DFT results

According to hybrid DFT (HSE06), a (010)-oriented K<sub>2</sub>ThAu<sub>2</sub>Te<sub>4</sub> surface [No. 12] (9.1 Å film) has a theoretical direct gap E<sub>g</sub>,dir of 1.548 eV.